First-principles data

[r2SCAN meta-GGA] TaGa2 (space group Cmcm): unscreened Drude plasma frequency ħω_p = 4.68 eV, lowest unscreened intraband plasma energy over electric-field directions = 3.72 eV, lowest plasmon frequency = 17.08 eV, absorptance averaged over the solar spectrum in the opaque limit = 47 %, T_lum (film thickness 10 nm) = 23 %, width of the hyperbolic frequency range = 0.00 eV
[r2SCAN meta-GGA] LiEuMo2O8 (space group P2/c): formation energy relative to the convex hull = 20 meV per atom, cohesive energy E_c = 5.59 eV per atom, crystallographic density D_x = 5.32 g/cm3